First-principles data

Task: estimate the DFT (r2SCAN) result for a WTi<sub>3</sub>C<sub>4</sub>(100) slab in #139 (8.6 Å film).
Answer: mean density of states in a window of roughly ±0.2 eV centred on E<sub>F</sub> 0.232 states/eV per atom

Task: estimate the r2SCAN+SOC result for a La<sub>6</sub>In<sub>2</sub>Al(10-10) slab in #189 (14.6 Å film).
Answer: mean density of states in a window of roughly ±0.2 eV centred on E<sub>F</sub> 1.349 states/eV per atom

Q: What does rev-vdW-DF2 give for a (111) film of Rh<sub>3</sub>Ga (about 13 Å thick, with Al for the outermost Ga)?
A: The mean density of states in a window of roughly ±0.2 eV centred on E<sub>F</sub> is 1.248 states/eV per atom.

Task: estimate the HSEsol result for Co<sub>5</sub>Ga<sub>4</sub>Al in #123.
Answer: mean density of states in a window of roughly ±0.2 eV centred on E<sub>F</sub> 0.255 states/eV per atom

Q: What does r2SCAN+D3(BJ) give for ZrSeTe in P21/m?
A: The mean density of states in a window of roughly ±0.2 eV centred on E<sub>F</sub> is 0.083 states/eV per atom.

Task: estimate the DFT (LDA) result for YNi<sub>4</sub>ZnSn<sub>2</sub> in #166.
Answer: mean density of states in a window of roughly ±0.2 eV centred on E<sub>F</sub> 0.585 states/eV per atom

Task: estimate the hybrid DFT (HSE06) result for the (11-20) surface of Nb2CuCS2 in P3m1 (5.0 Å film).
Answer: mean density of states in a window of roughly ±0.2 eV centred on E<sub>F</sub> 0.220 states/eV per atom

Q: What does r2SCAN+SOC give for a RhPt<sub>2</sub>B(100) slab in #59 (8.3 Å film) (remark: doubtful: the cells may differ in a second way, such as a distortion that only some of them made, so their differences needn't come from the stated change)?
A: The mean density of states in a window of roughly ±0.2 eV centred on E<sub>F</sub> is 0.738 states/eV per atom.

Q: What does DFT-PBEsol give for the (100) surface of BaZn2AlSn in I4mm (6.9 Å film)?
A: The mean density of states in a window of roughly ±0.2 eV centred on E<sub>F</sub> is 0.471 states/eV per atom.

Q: What does r2SCAN+SOC give for a TiV<sub>5</sub>W<sub>6</sub>(001) slab in #71 (13.0 Å film)?
A: The mean density of states in a window of roughly ±0.2 eV centred on E<sub>F</sub> is 0.993 states/eV per atom.

Task: estimate the HSE03 result for a BaMnP(100) slab in #129 (9.4 Å film).
Answer: mean density of states in a window of roughly ±0.2 eV centred on E<sub>F</sub> 0.548 states/eV per atom, spin polarization ratio near the Fermi energy -17.73 % and maximum atom-resolved spin moment 3.046 μ_B

Task: estimate the r2SCAN+SOC result for Ba3In2Ge2 in Immm.
Answer: mean density of states in a window of roughly ±0.2 eV centred on E<sub>F</sub> 0.364 states/eV per atom

Task: estimate the rev-vdW-DF2 result for the (110) surface of HfZrAg in I4mm (11.3 Å film).
Answer: mean density of states in a window of roughly ±0.2 eV centred on E<sub>F</sub> 1.138 states/eV per atom

Task: estimate the HSEsol result for a (010) film of Sc<sub>5</sub>HfZn<sub>6</sub> (about 14 Å thick ({110} on the underlying cubic axes), with Lu for the outermost Sc).
Answer: mean density of states in a window of roughly ±0.2 eV centred on E<sub>F</sub> 0.721 states/eV per atom

Task: estimate the DFT (r2SCAN) result for a (010) film of RhCu5 (about 7 Å thick, with Ag for the outermost Cu).
Answer: mean density of states in a window of roughly ±0.2 eV centred on E<sub>F</sub> 0.458 states/eV per atom

Q: What does r2SCAN+D3(BJ)-ATM give for a Pd<sub>2</sub>CuAl(100) slab in #139 (6.0 Å film) (remark: doubtful)?
A: The mean density of states in a window of roughly ±0.2 eV centred on E<sub>F</sub> is 0.262 states/eV per atom.

Q: What does DFT-PBEsol give for a PdNi<sub>4</sub>(001) slab in #12 (10.6 Å film)?
A: The mean density of states in a window of roughly ±0.2 eV centred on E<sub>F</sub> is 1.731 states/eV per atom, the spin polarization ratio near the Fermi energy is -80.37 % and the maximum atom-resolved spin moment is 0.779 μ_B.

Q: What does hybrid DFT (HSE06) give for the (11-20) surface of TiCoSi4 in R-3m (3.6 Å film)?
A: The mean density of states in a window of roughly ±0.2 eV centred on E<sub>F</sub> is 0.332 states/eV per atom.

Task: estimate the N12 result for Nb<sub>3</sub>V<sub>3</sub>Pt<sub>2</sub> in #155.
Answer: mean density of states in a window of roughly ±0.2 eV centred on E<sub>F</sub> 1.522 states/eV per atom

Task: estimate the DFT (r2SCAN) result for RuPdAs in #216.
Answer: mean density of states in a window of roughly ±0.2 eV centred on E<sub>F</sub> 0.443 states/eV per atom and Fermi-surface average of v<sub>F</sub> 6.528 10⁵ m/s

Q: What does DFT-PBEsol give for a MgAg<sub>3</sub>Ga<sub>3</sub>(10-11) slab in #166 (12.6 Å film) (remark: doubtful)?
A: The mean density of states in a window of roughly ±0.2 eV centred on E<sub>F</sub> is 0.273 states/eV per atom.

Q: What does DFT (LDA) give for a TaPd<sub>2</sub>Cu(110) slab in #123 (10.0 Å film)?
A: The mean density of states in a window of roughly ±0.2 eV centred on E<sub>F</sub> is 0.651 states/eV per atom.

Task: estimate the DFT (LDA) result for BaAg<sub>2</sub>InSe<sub>4</sub> in #121.
Answer: mean density of states in a window of roughly ±0.2 eV centred on E<sub>F</sub> 0.338 states/eV per atom

Q: What does hybrid DFT (HSE06) give for a Zr<sub>2</sub>Ni<sub>2</sub>Au(100) slab in #127 (10.4 Å film)?
A: The mean density of states in a window of roughly ±0.2 eV centred on E<sub>F</sub> is 0.466 states/eV per atom.

Task: estimate the DFT-PBEsol result for Mg3AuAg2 in P4/mmm.
Answer: mean density of states in a window of roughly ±0.2 eV centred on E<sub>F</sub> 0.290 states/eV per atom, Voigt–Reuss–Hill shear modulus 35.35 GPa, VRH Young's modulus 92.23 GPa, elastic tensor component C<sub>11</sub> 100.3 GPa, elastic tensor component C<sub>12</sub> 61.77 GPa and elastic tensor component C<sub>13</sub> 71.63 GPa

Q: What does hybrid DFT (HSE06) give for CaIrGaAl in #160?
A: The mean density of states in a window of roughly ±0.2 eV centred on E<sub>F</sub> is 0.298 states/eV per atom and the Fermi-surface average of v<sub>F</sub> is 7.151 10⁵ m/s.

Task: estimate the DFT-PBEsol result for ScAlGe in #63.
Answer: mean density of states in a window of roughly ±0.2 eV centred on E<sub>F</sub> 0.308 states/eV per atom

Q: What does WC give for a BaPdZnAl(11-20) slab in #160 (10.9 Å film)?
A: The mean density of states in a window of roughly ±0.2 eV centred on E<sub>F</sub> is 0.696 states/eV per atom.

Q: What does DFT-PBEsol give for a FeCoNi(110) slab in #123 (6.9 Å film)?
A: The mean density of states in a window of roughly ±0.2 eV centred on E<sub>F</sub> is 1.082 states/eV per atom, the spin polarization ratio near the Fermi energy is -61.10 % and the maximum atom-resolved spin moment is 2.866 μ_B.

Q: What does DFT (r2SCAN) give for an orthorhombic Ag<sub>3</sub>Sn(100) slab (4.8 Å film)?
A: The mean density of states in a window of roughly ±0.2 eV centred on E<sub>F</sub> is 0.477 states/eV per atom.

Task: estimate the DFT (r2SCAN) result for Hf<sub>4</sub>Pd in #139.
Answer: mean density of states in a window of roughly ±0.2 eV centred on E<sub>F</sub> 0.896 states/eV per atom

Q: What does vdW-DF3-opt1 give for CaLaPd<sub>4</sub>Ge<sub>2</sub> in #187?
A: The mean density of states in a window of roughly ±0.2 eV centred on E<sub>F</sub> is 0.581 states/eV per atom.